Computed values

Q: What does ωB97X-D3(BJ) give for gaseous nPrNH2⁺ (doublet, cation of: propylamine)?
A: The C-H bond length is 1.100 Å, the shortest C-C bond length is 1.523 Å, the longest C-C bond length is 1.607 Å, the C-N bond length is 1.400 Å and the N-H bond length is 1.020 Å.